Compound & Symmetry & Functional & Bulk modulus B [GPa] \\
\hline
orthorhombic Ba₄CoNbO₈ & No. 65 & r²SCAN+U & 101 \\